- Sr2Ta3O8 in C2/m, no. 12: SCAN+rVV10 (remark: doubtful: a missing or small moment may come from starting with too little spin, or none) density of states N(E) averaged over approximately E_F ± 0.4 eV 0.297 states/eV per atom